Computed values

2H-SiC, started as wurtzite
functional: GFN1-xTB (tight binding)
ΔE relative to R3m: 30.20 meV per atom

C$_5$Si (P$\bar{3}$m1)
functional: GFN1-xTB (tight binding)
Hill shear modulus: 274.7 GPa
polycrystalline Young's modulus (Hill): 657.5 GPa
single-crystal elastic constant C11: 732.5 GPa
single-crystal elastic constant C12: 129.0 GPa
single-crystal elastic constant C13: 163.6 GPa
single-crystal elastic constant C33: 894.4 GPa

ε-Ti$_2$N, -1.6% biaxial strain in the (001) plane
functional: DFT-LDA
D(E) averaged from about 0.2 eV below to about 0.2 eV above E$_F$: 0.481 states/eV per atom
total energy per atom referenced to zero strain: 9.977 meV per atom
mean in-plane stress (negative in compression): -8.409 GPa

HfZrTi$_2$Ge$_4$Si$_4$ (C222), +1.5% uniaxial strain along [010]
functional: CHGNet 0.3.0 (machine-learned potential)
mean atomic volume: 17 Å³ per atom

ZrPt2NiSi4 (Pm), -2.4% uniaxial strain along [001]
functional: GGA-PBEsol
D(E) averaged from about 0.2 eV below to about 0.2 eV above E$_F$: 0.530 states/eV per atom
total energy per atom referenced to zero strain: 2.490 meV per atom
σ (uniaxial, tension positive): -2.138 GPa

GaAl$_2$P$_3$ (I$\bar{4}$m2)
functional: DFT-LDA
direction-averaged hole mass m$_h$ (harmonic mean): 0.296 m₀

CaPbHfTiO$_6$ (I$\bar{4}$), +2% biaxial strain in the (110) plane, other dimensions held
functional: GGA-PBE
total energy per atom referenced to zero strain: 9.929 meV per atom
mean in-plane stress (negative in compression): 5.614 GPa

PbO, sheet
functional: GGA-PBEsol
valence band maximum below the vacuum level: 4.6 eV